First-principles data

Ce₂Te₇O₁₇Br₂ [No. 13] by DFT-r2SCAN -> calculated bandgap 1.27 eV
NaInAl₂Br₈ [No. 164] by DFT-HSE06 -> calculated bandgap 4.25 eV